Simulation summary

Within ωB97X-D3(BJ), gaseous GaBr3(thf)⁻ (doublet, in loosely held pieces, anion of: tribromo(tetrahydrofuran)gallium) is found to have a Hirshfeld partial charge on gallium of 0.12 e, a least positive Hirshfeld charge at a single Br center of -0.36 e, a maximum Br partial atomic charge (Hirshfeld) of -0.31 e, a Hirshfeld spin on Ga of 0.62 and a Hirshfeld spin density on each bromine atom of 0.12.